Calculated properties

Task: estimate the HSE06 hybrid DFT result for nitrogen on the oxygen site near the interface of a-HfO₂ on a-InGaZn₄O₇ (a-InGaZn₄O₇ side, 2.9 Å from interface 2, local coordination 1 Ga + 3 Zn) (remark: one site in one model; the glass itself may hold the carrier; includes a wider rearrangement of the stack; not converged with the cell's size; its depth differs with its charge; this method missed its lab check).
Answer: ε(+4/+3) − E_VBM, a-InGaZn₄O₇ 2.07 eV, thermodynamic transition level (+4/+3), energy below the conduction band minimum of amorphous InGaZn₄O₇ 0.40 eV, ε(+4/+3) − E_VBM, a-HfO₂ 2.10 eV, thermodynamic transition level (+4/+3), energy below the conduction band minimum of amorphous HfO₂ 3.46 eV, ε(+3/-1) − E_VBM, a-InGaZn₄O₇ 2.19 eV and thermodynamic transition level (+3/-1), energy below the conduction band minimum of amorphous InGaZn₄O₇ 0.28 eV